Simulation summary

Within r²SCAN, an As$_{Sn}$ center (site 4 of 8) in AuCuSn$_{2}$ in P3m1, no. 156 (1/24 substitution) is found to have a substitution energy of 0.46 eV.